DFT results

At the r2SCAN level, CrMoP2 (P6_3/mmc) shows a maximum spin moment within an atomic sphere of 2.51 μB and an energy by which the best altermagnetic configuration is favored over the best non-altermagnetic one of -207 meV per magnetic atom.

According to r2SCAN, Sc3Cu (Pnma) has an Im ε_inter at ħω = 0.5 eV of 39, an Im ε_inter at ħω = 0.75 eV of 36, an Im ε_inter at ħω = 1 eV of 30, an Im ε_inter at ħω = 1.25 eV of 29, an Im ε_inter at ħω = 1.5 eV of 26 and an Im ε_inter at ħω = 2 eV of 19.

According to r2SCAN, VPa2O6 (Pnnm) has an enthalpy of formation of -3.46 eV/atom.

According to r2SCAN, NiSiAsO (P4/nmm) has an absorption cross section per unit volume of a small sphere in water from 400 to 700 nm of 16 μm²/μm³ and an absorption cross section per unit volume of a small sphere in water from 700 to 1350 nm of 6.0 μm²/μm³.

According to r2SCAN, CsGaO2 (Pbca) has a mean atomic volume of 17.8 A^3/atom.

At the r2SCAN level, HfTaAl6 (P4/mmm) shows a first-neighbor distance r(Al–Al) of 2.74 Å, a nearest-neighbour Hf–Al distance of 2.74 Å and a nearest-neighbour Ta–Al distance of 2.74 Å.

At the r2SCAN+rVV10 level, Eu4As2O (I4/mmm) shows an absorption cross section per unit volume of a small sphere in water from 400 to 700 nm of 9.1 μm²/μm³ and an absorption cross section per unit volume of a small sphere in water from 700 to 1350 nm of 8.7 μm²/μm³.

According to r2SCAN, zinc silicate (Zn2SiO4) (I-42d) has a mean Bader effective charge Q_B of Zn of 1.37 e, a mean Bader effective charge Q_B of Si of 3.31 e and a mean Bader effective charge Q_B of O of -1.51 e.